DFT results

RbBeTiS3 (space group Cmcm) / DFT (r2SCAN) / site moments (Ti): 0.80 μB
PtNi8Co2 (space group C2/m, #12) / DFT (r2SCAN) / site moments (Co): 2.03 μB / site moments (Pt): 0.31 μB